r2SCAN on HSE06 geometries predicts that Cr_Al in α-Al2O3 (space group R-3c) (charge -2, spin 5/2, about C3 symmetry, nucleus: Al with 6 O at 1.78 to 2.02 Å, 3.01 Å from the atom with the most spin, mean of 3 alike) has a ²⁷Al quadrupolar coupling constant of -5.84 MHz and a N↑ − N↓ in the atom's Voronoi cell of 0.009 electrons. HSE gives the (F_O + F_O) complex in ferroelectric orthorhombic HfO2 (charge -1, spin 1/2, on the O site with 3 Hf at a mean 2.10 Å and the O site with 4 Hf at a mean 2.18 Å, about C1 symmetry, nucleus: Hf with 6 O at 2.13 to 2.23 Å and 1 F at 2.30 Å, 3.31 Å from the atom with the most spin) (remark: this charge is never the stable one; the electron may be partly the host's own) a N↑ − N↓ in the atom's Voronoi cell of 0.061 electrons and an integrated d spin density inside the atomic PAW sphere of 0.046 electrons. HSE06 ΔSCF on r2SCAN+rVV10 geometries gives a surface O atom (bonded to Ga and In, and to Sn of the adsorbate; 1.2 Å below the adsorbate-free surface's top heavy atom) beside the adsorbed product of the step O-SnMe3* + H2O → O-SnMe2(OH)* + CH4 (earlier: SnMe4 binds at O-H and loses Me as CH4) on a-InGaZnO4 with OH coverage of 6.9 nm⁻² (surface concentration Γ = 0.86 nm⁻²) (remark: its lab check passed, but had no case like this; one small patch, and a learned potential made the glass; the surface is metastable, as it has a lower form; the product may have lower forms) a binding energy E_b of the oxygen 1s level with respect to the vacuum level of the surface without adsorbates (calibrated to one measured line) of 535.89 eV and an O 1s CLS relative to the substrate component of 1.36 eV. LC-ωPBE-D3(BJ)/SMD//B3LYP-D4 gives F⁻ attack on a Si(OH)2F-OSiH3 cluster representing SiO2 with Si–O bond rupture in aqueous medium (no extra explicit waters, [etchant] = 1 mol/L, by an associative mechanism) (remark: this method missed its lab check; with so few waters the barrier may be far off) a Δ‡G at 25 °C (greatest increase from the reactants or any preceding local minimum) of 74.8 kJ/mol and a log10 of the Eyring rate constant per bond (s⁻¹) at 25 °C and 1 M etchant of -0.3. r2SCAN+rVV10 gives the etch step Cl2(g) → Cl (on a further Ge) + Cl (on the site's own Ge), with the surface's Ge-F and Ge-Ge parted, and Ge-F formed (the first reaction of Cl2 near the Ge-Ge back bond of (*Ge)GeF3; once the site has reacted with 2 F2) on Ge(110) with one F bonded to every outermost Ge atom (1.36 nm² supercell) a Cl···Cl separation in the transition state, a bond that is broken of 2.27 angstrom and an ω_imag at the TS, lower bound on its absolute value of 282 cm⁻¹. r2SCAN+rVV10 predicts that an isolated Sb adatom at the A step of stepped Cu(111) (square microfacet) has a relative energy of the lower-edge step site (terrace = 0) of -0.961 eV. r2SCAN+rVV10//rev-vdW-DF2 predicts that Hf(CH3O)(MeCp)2(CH3)(NH) adsorbed on Hf/N-terminated HfN(100) (remark: the same calculation in rev-vdW-DF2 missed its lab check; some starts fell apart, so it may be short-lived) has a formation energy with Hf(s), CH4(g), H2O(g), NH3(g) and H2(g) as reference species of 9.36 eV. rev-vdW-DF2 predicts that SiH2CH3_ad → CH3_ad + SiH2_ad on ZrSi2(021) (Si-term., c < a < b) (remark: this method missed its lab check; the barrier may be too low, as DFT didn't follow the whole path; a much lower path may exist) has an activation barrier relative to the adsorbed reactant of 1.65 eV. r²SCAN predicts that an In atom (with a share of the trapped electrons; neighbours O at 2.03, 2.17 and 2.18 Å; nearest metal In at 3.10 Å; 1.5 Å from the defect) at an O vacancy (charge 0; the missing O was bonded to 4 In; nearest metals In at 1.5 Å, In at 2.2 Å, In at 2.2 Å, In at 2.5 Å and In at 3.7 Å) in amorphous In-Ga-O with In:Ga = 3:1 (remark: not checked against measurements; a learned potential made the glass; with the core hole its sign may differ) has an initial-state In 1s core-level shift (CLS) from the mean In binding energy in the defect-free film of 0.64 eV and an initial-state ΔBE(In 1s) vs. the same atom without the defect of 0.52 eV. ωB97X-D3(BJ) gives gaseous InCp3⁻ (doublet, rearranged, anion of: tris(cyclopentadienyl)indium) a shortest d(In–C) of 2.368 angstrom. LAK on r2SCAN geometries gives an O atom (bonded to 3 Ga; 3.43 Å from the defect) at an O vacancy (charge +2; the missing O was bonded to 3 Ga; nearest metals Ga at 1.8 Å, Ga at 2.5 Å, Ga at 2.5 Å, Ga at 2.5 Å and Ga at 3.1 Å) in Ga2O3 in the amorphous phase (remark: such values missed their lab check; a learned potential made the glass; includes a lasting rearrangement of the glass) a ¹⁷O quadrupolar coupling constant C_Q of 5.83 MHz. B3LYP-D4/C-PCM predicts that the reaction of aqueous OH⁻ with SiH2(NH2)-H (H-rich nitride or polysilazane cluster) that breaks the Si-H bond (extra explicit waters: 3, etchant: 1 M, mechanism: associative) (remark: this method missed its lab check) has a Gibbs energy change at 25 °C on going from the structure at the foot of the ωB97M-V barrier to the one at its top of 46.9 kJ/mol.